Calculated properties

ZnInPS in R3m | strained cells' levels (r²SCAN, without spin-orbit coupling) | hole deformation potential: 3.2 eV